When B4 Co4 Dy1 [P4_2/nmc, #137] is calculated with r2SCAN, the density is 8.51 g/cm³, the energy above competing phases is 11 meV/atom and the states at Fermi level is 0.35 per eV per atom. When Cu3NbTe2S2 [Cmm2] is calculated with r2SCAN, the density is 5.33 g/cm³, the energy above competing phases is 11 meV/atom and the cohesive energy is 4.11 eV/atom.